DFT results

- a-InGaZnO4 (cooling rate 3 K/ps), O atom (bonded to 2 In and 2 Zn; 2.32 Å from the defect) at an O vacancy (charge +2; the missing O was bonded to 2 In, 1 Ga and 1 Zn; nearest metals Zn at 2.0 Å, In at 2.4 Å, Ga at 2.6 Å, In at 2.8 Å and Zn at 3.2 Å): r2SCAN (remark: not checked against measurements; a learned potential made the glass; without the cell's charged background, about 0.2 eV higher per unit of positive charge; with the core hole its sign may differ) initial-state oxygen 1s core-electron binding energy minus its mean value in the film without defects 0.21 eV, initial-state O 1s core-level binding energy shift relative to the same atom in the defect-free structure 0.47 eV